[ωB97M-V/SMD//B3LYP-D4] Si-O cleavage in Si(CF₃)(OH)₂-OSiH₃, a model cluster for a low-k film or a monolayer of silane, by HF(aq) accompanied by H₃O⁺, 3 further explicit waters, etchant at 1 mol/L, its parts already together, associative path (remark: this method missed its lab check; in ωB97M-V/SMD it lies below a neighboring minimum, so is no barrier from that side): Gibbs free energy of the second transition state (H transfer) relative to the separated reactants at 25 °C = 22.7 kJ mol⁻¹
[r2SCAN] cubic BN (F4̄3m), knocked-on nitrogen atom, bonded to 4 B, 184-atom cell at 0 K, kicked along [1 0.08 0.09], 55° from pointing at a bonded neighbour, on a line that passes 0.5 Å from the N atom 3.6 Å ahead, one trajectory after a recoil of 29.7 eV (remark: not checked against measurements): trajectory maximum of E_pot − E_pot(perfect crystal) = 25.94 eV
[DD-RSH-CAM] zinc blende AlSb, Agᵢ defect (remark: a lower state may be missing; this method missed its lab check): most positive stable charge state = 1 e
[ωB97X-D3(BJ)] the gas-phase protolysis Ta(CH3O)(CH3)3Cl + CH3OH → Ta(CH3O)2(CH3)3 + HCl: Ta–Cl interatomic distance for the bond that reacts in the first reactant = 2.37 Å, first-reactant Mayer bond order for the Ta–Cl bond that undergoes reaction = 1.04, net charge on the Ta atom in reactant 1 by Hirshfeld partitioning = 0.71 e, H–O bond length (reacting bond, second reactant) = 0.96 Å, MBO(H–O) for the reacting bond in the second reactant = 0.98
[HSE06 at r2SCAN's lattice] zinc blende GaP (F4̄3m), Vac_{P}–N_{P} pair, charge -1, C1 symmetry, local vibrational mode: the 2nd highest of 3: vibrational wavenumber in the harmonic approximation using a cell with 64 sites and a single k point = 501 cm⁻¹
[PBEsol] amorphous HfO₂ slab bearing 6.7 OH per square nanometer of surface, band of the bend of OH bonded to two Hf (mixed with the antisymmetric Hf-O stretch of OH bonded to two Hf; the 5th highest in wavenumber of 5 such; one mode per cell) at the reacting site before the step O-HfCl3* + H2O → O-HfCl2(OH)* + HCl (earlier: HfCl4 binds at O-H and loses Cl as HCl), 1.2 nm² cell (remark: such values missed their lab check in r2SCAN+rVV10; one small patch, and a learned potential made the glass): vibrational frequency in the harmonic approximation = 589 cm⁻¹
[DD-PBE0 on HSE06 geometries] diamond cubic Si, Se_{Si}–Bi_{Si} pair, charge 0, spin 1/2, about C3v symmetry, nucleus: Si with 4 Si at 2.35 to 2.36 Å, 3.85 Å from the atom with the most spin, mean of 3 alike (remark: probably depends on the cell's size; the isotropic part lacks core polarization): Fermi-contact hyperfine coupling a for silicon-29 = -11.7 MHz, ²⁹Si anisotropic hyperfine parameter b (with A∥ = a + 2b) = -0.73 MHz
[transition-state theory on r2SCAN+rVV10] BPSG with an atomic ratio B:P:Si = 3:2:14 (modeled as Si₂₈B₆P₄O₇₅), reaction B-O + HBr → B-Br + H-O of one molecule with one B-O bond, at one 1.35 Å bond picked for a low product, with the attacked B bonded to 3 O, and the leaving O to 1 B and 1 Si at an angle of 134° to the bond (remark: not checked against measurements; the glass is a bond-switching model; may be several orders of magnitude too high; the attacked bond doesn't fully break; no tunnelling or back reaction): intrinsic rate constant at 25 °C with the molecule in place at the bond (log10 of the value in s⁻¹) = 1.2, log10 per-bond rate (s⁻¹, equilibrated with 1 bar of gas, 25 °C) = -9.5